Calculations on a Ga atom (bonded to 4 O; 3.02 Å from the defect) at an O vacancy (charge +2; the missing O was bonded to 2 Ga and 1 Zn; nearest metals Zn at 2.2 Å, Ga at 2.3 Å, Ga at 2.3 Å, Ga at 3.0 Å and Ga at 3.2 Å) in amorphous In-Ga-Zn oxide (In:Ga:Zn = 1:2:1) with r²SCAN (remark: such values missed their lab check; a learned potential made the glass) yield a ⁷¹Ga quadrupolar coupling constant C_Q of 8.1 MHz and an asymmetry parameter η of the electric field gradient tensor of 0.21.

Calculations on a Ga atom (neighbours O at 1.78, 1.82, 1.86 and 1.88 Å; nearest metal Ga at 3.07 Å; 2.3 Å from the defect) at interstitial H (charge +1; as a hydroxyl; nearest metals Ga at 2.3 Å, Zn at 2.4 Å, Zn at 2.7 Å, Zn at 2.7 Å and Ga at 3.2 Å) in amorphous InGaZnO_x (In/Ga/Zn molar ratio 1/3/2) with LAK on r²SCAN geometries (remark: such values missed their lab check; a learned potential made the glass) yield a ⁷¹Ga quadrupolar coupling constant C_Q of -15.2 MHz and an asymmetry parameter η of the electric field gradient tensor of 0.76.

Calculations on a Ga atom (bonded to 4 O at 1.80 to 1.93 Å) in InGaZnO4 quenched into the amorphous state at 3 K ps⁻¹ (non-defective cell, melt-quench realization 4) with r²SCAN (remark: such values missed their lab check; a learned potential made the glass) yield a ⁷¹Ga quadrupolar coupling constant C_Q of -15.0 MHz and an asymmetry parameter η of the electric field gradient tensor of 0.85.

Calculations on a Ga atom (bonded to 5 O at 1.88 to 2.03 Å) in amorphous In-Ga-O with In:Ga = 1:1 (non-defective cell, melt-quench realization 1) with r²SCAN (remark: such values missed their lab check; a learned potential made the glass) yield a ⁷¹Ga quadrupolar coupling constant C_Q of -9.6 MHz and an asymmetry parameter η of the electric field gradient tensor of 0.81.